First-principles data

crystal, symmetry, theory, result
Hf5Pt3, P-4m2, PET-MAD-S 1.6 (machine-learned potential), lowest optical phonon at the zone centre (negative if imaginary) 49.39 cm⁻¹
HfZr2GeO8, I4/mmm, r²SCAN, median energy of the optical transitions 8.271 eV